According to HSE06, rhombohedral InSbTe2 (R-3m, #166) has a computed occupied-unoccupied gap of 0.000 eV.

According to evGW@r2SCAN, triclinic MgBi2F12 (P-1, #2) has a computed occupied-unoccupied gap of 7.488 eV.

At the HSE06 level, S at the As position (site 2 of 6) in monoclinic In6GaPAs6 (Cm, #8) (site fraction 1/18) shows a computed occupied-unoccupied gap of 0.000 eV.

According to HSE06, the neutral O vacancy (site 3 of 4) in triclinic CuZn2P2O8 (P-1, #2) (26-atom host supercell) has a computed occupied-unoccupied gap of 2.326 eV, a net spin magnetization integrated over the cell of 2 μ_B and a highest spin magnetic moment among all atomic sites of 0.772 μ_B.

According to HSE06, Sb at the Ge position (site 3 of 6) in triclinic Sn2SiGe3 (P1, #1) (site fraction 1/12) has a computed occupied-unoccupied gap of 0.000 eV.

At the HSE06 level, the neutral Sn vacancy (site 2 of 3) in rhombohedral ordered Sn0.1875Si0.8125 (R3m, #160) (48-atom host supercell) shows a computed occupied-unoccupied gap of 0.000 eV.

At the PBEsol level, a neutral Cd interstitial in monoclinic Cd4Zn2Se5Te (Cm, #8) (36-atom host supercell) shows a computed occupied-unoccupied gap of 0.000 eV.

At the HSE06 level, Fe at the Cu position in monoclinic Mg5CuO6 (C2/m, #12) (site fraction 1/4) shows a computed occupied-unoccupied gap of 0.155 eV, a net spin magnetization integrated over the cell of 7 μ_B and a highest spin magnetic moment among all atomic sites of 3.587 μ_B.

According to HISS, P at the S position in monoclinic KAuCdS2 (P2/c, #13) (site fraction 1/12) has a computed occupied-unoccupied gap of 1.672 eV, a net spin magnetization integrated over the cell of 1 μ_B and a highest spin magnetic moment among all atomic sites of 0.364 μ_B.

At the HSE06 level, a neutral Ga interstitial in monoclinic In2GaAl5N8 (Cm, #8) (32-atom host supercell) shows a computed occupied-unoccupied gap of 0.000 eV.

At the HISS level, the neutral Ag vacancy (site 2 of 2) in triclinic AgPS4 (P-1, #2) (36-atom host supercell) shows a computed occupied-unoccupied gap of 1.524 eV, a net spin magnetization integrated over the cell of 1 μ_B and a highest spin magnetic moment among all atomic sites of 0.263 μ_B.

According to LDA, As at the Sb position (site 1 of 2) in triclinic In6AlP5Sb2 (P1, #1) (site fraction 1/4) has a computed occupied-unoccupied gap of 0.017 eV.

According to HSE06, Re at the Ru position in monoclinic NaLa2RuO6 (P2_1/c, #14) (site fraction 1/4) (remark: not the ground state) has a computed occupied-unoccupied gap of 1.225 eV, a net spin magnetization integrated over the cell of 7 μ_B and a highest spin magnetic moment among all atomic sites of 1.842 μ_B.

At the r2SCAN+rVV10 level, Cr at the Ru position in B20 RuGe (P2_13, #198) (site fraction 1/16) (remark: doubtful: the moment doesn't fit the electron count, so bands are partly filled on this k-mesh) shows a computed occupied-unoccupied gap of 0.000 eV.

At the PBEsol level, Pd at the Cu position in velikite (Cu2HgSnS4) (site fraction 1/10) shows a computed occupied-unoccupied gap of 0.000 eV.

At the LDA level, orthorhombic In3Ga3As5Sb (Pmm2, #25) shows a computed occupied-unoccupied gap of 0.000 eV.